First-principles data

| Compound | Space group | Case | Method | Remark | Result |
|---|---|---|---|---|---|
| Ra2Si | Fm-3m | (311) surface, 9.7 Å film | r²SCAN | - | average DOS within approximately ±0.2 eV of the Fermi level 0.879 states/eV per atom |
| VRh2 | Pnma | (010) surface, 8.1 Å film | GGA-PBEsol | - | average DOS within approximately ±0.2 eV of the Fermi level 0.964 states/eV per atom |
| Sc8Te | P-62m | (10-10) surface, 21.7 Å film | GGA-PBEsol | - | average DOS within approximately ±0.2 eV of the Fermi level 1.358 states/eV per atom |
| hafnium zirconium tantalum selenide (HfZrTaSe₆) | R3 | two-dimensional crystal, 2-layer slab | r2SCAN+D3(BJ) | - | average DOS within approximately ±0.2 eV of the Fermi level 0.410 states/eV per atom |
| Mg₄LaIr₂ intermetallic | P4₂/mnm | (001) surface plane, 10.0 Å thick film | HSE06 | - | average DOS within approximately ±0.2 eV of the Fermi level 0.316 states/eV per atom |
| YSc2Ni3 | P4/mmm | (110) surface, 9.0 Å film | optPBE-vdW | - | average DOS within approximately ±0.2 eV of the Fermi level 0.704 states/eV per atom |
| Ag8In | I4/mmm | (100) surface, 17.3 Å film | r²SCAN | doubtful | average DOS within approximately ±0.2 eV of the Fermi level 0.251 states/eV per atom |
| YCoGe2 | Cmcm | (001) surface, 6.1 Å film | r²SCAN | - | average DOS within approximately ±0.2 eV of the Fermi level 0.582 states/eV per atom |
| VFe₂Pt₂ intermetallic | C2/m | (110) surface plane, 9.5 Å thick film | r²SCAN | doubtful | average DOS within approximately ±0.2 eV of the Fermi level 0.756 states/eV per atom; spin polarization near E_F -44.57 %; highest spin moment of any atom 3.144 Bohr magnetons |
| Nb3Ge2 | P4/mbm | (100) surface, 10.2 Å film | optB88-vdW | - | average DOS within approximately ±0.2 eV of the Fermi level 0.710 states/eV per atom |
| Sr₅Ga₂ intermetallic | C2/c | (001) surface plane, 8.1 Å thick film | r²SCAN | - | average DOS within approximately ±0.2 eV of the Fermi level 1.090 states/eV per atom |
| Y₂AuAg₃ intermetallic | P4mm | (110) surface plane, 10.4 Å thick film | r²SCAN | doubtful | average DOS within approximately ±0.2 eV of the Fermi level 0.588 states/eV per atom |
| niobium vanadium carbide (Nb₂VC₂) | C2/m | (001) surface plane, 16.5 Å thick film | optB88-vdW | - | average DOS within approximately ±0.2 eV of the Fermi level 0.601 states/eV per atom |
| palladium sulfide (Pd₃S₂) | R32 | (10-11) surface plane, 8.7 Å thick film | HSE06 | - | average DOS within approximately ±0.2 eV of the Fermi level 0.353 states/eV per atom |
| YPdZn intermetallic | P-62m | (10-10) surface plane, 12.5 Å thick film | GGA-PBEsol | - | average DOS within approximately ±0.2 eV of the Fermi level 0.757 states/eV per atom |
| Au5Cu4Ge | P4/mmm | - | vdW-DF | - | average DOS within approximately ±0.2 eV of the Fermi level 0.284 states/eV per atom |